CdZn3Te4 (cadmium zinc telluride) [P3m1], biaxially strained by +1.2% in the (0001) plane by DFT-PBEsol → strain component in the direction normal to (0001) -0.704 %
HgZnS2 (mercury zinc sulfide) [R3m], biaxially strained by +1% in the (0001) plane by DFT-PBE → strain component in the direction normal to (0001) -0.693 %
CaH2O2 [P-3m1], biaxially strained by -0.75% in the (0001) plane by PBE+D3(BJ) → strain component in the direction normal to (0001) 0.407 %
Ti2CN [R-3m], biaxially strained by +0.75% in the (0001) plane by DFT (LDA) → strain component in the direction normal to (0001) -0.445 %
O3-LiNiO2, biaxially strained by +0.75% in the (0001) plane by DFT-PBE → strain component in the direction normal to (0001) -0.488 %
rhombohedral LaGaO3 [R-3c], biaxially strained by -0.75% in the (0001) plane by DFT-PBEsol → strain component in the direction normal to (0001) 0.530 %
α-Si3N4, biaxially strained by -2.25% in the (0001) plane by DFT-PBEsol → strain component in the direction normal to (0001) 1.403 %
BaMnO3 (barium manganese oxide) [P63mc], biaxially strained by -0.75% in the (0001) plane by DFT-PBEsol → strain component in the direction normal to (0001) 0.039 %
Sb2SSeTe [R3m], biaxially strained by -2.25% in the (0001) plane by PBE+D3(BJ) → strain component in the direction normal to (0001) 2.405 %
GaSbP6 [R3m], biaxially strained by +1% in the (0001) plane by DFT-PBEsol → strain component in the direction normal to (0001) -1.185 %
Hf2Zr2C3N [R-3m], -3.6% biaxial strain in the (0001) plane by DFT-PBEsol → strain component in the direction normal to (0001) 2.044 %
ZnS [P63mc], -2% biaxial strain in the (0001) plane by DFT-PBEsol → strain component in the direction normal to (0001) 1.332 %
La-Rh-Ga compound LaRh3Ga2 [P6/mmm], biaxially strained by +2% in the (0001) plane by DFT-PBEsol → strain component in the direction normal to (0001) -1.891 %
Mg3SbBi [P3m1], biaxially strained by -1.6% in the (0001) plane by DFT-PBEsol → strain component in the direction normal to (0001) 0.946 %
trigonal Te [P3121], biaxially strained by +1.6% in the (0001) plane by PBE+D3(BJ) → strain component in the direction normal to (0001) -1.222 %
Ge2SbGaTe5 [P3m1], biaxially strained by -1.2% in the (0001) plane by rev-vdW-DF2 → strain component in the direction normal to (0001) 1.297 %
MoVS2Se2 [P-6m2], -0.75% biaxial strain in the (0001) plane by PBE+D3(BJ) → strain component in the direction normal to (0001) 0.368 %
MgCd2Te3 [P3m1], -1% biaxial strain in the (0001) plane by DFT-PBEsol → strain component in the direction normal to (0001) 0.854 %
Th-Ga compound ThGa2 [P6/mmm], biaxially strained by -0.75% in the (0001) plane by DFT-PBEsol → strain component in the direction normal to (0001) 0.763 %
CuPt-ordered InGaP2, biaxially strained by -1% in the (0001) plane by DFT-PBE → strain component in the direction normal to (0001) 0.494 %
MgZn5S4Te2 [P3m1], biaxially strained by +3% in the (0001) plane by DFT-PBEsol → strain component in the direction normal to (0001) -1.749 %
Hf5CN4 [R-3m], biaxially strained by -3.6% in the (0001) plane by DFT-PBEsol → strain component in the direction normal to (0001) 3.075 %
Ti-Sn compound Ti5Sn3 [P63/mcm], biaxially strained by -2.4% in the (0001) plane by DFT-PBE → strain component in the direction normal to (0001) 1.128 %
Tl2GeCl3I3 [R3m], biaxially strained by +1.5% in the (0001) plane by rev-vdW-DF2 → strain component in the direction normal to (0001) -0.842 %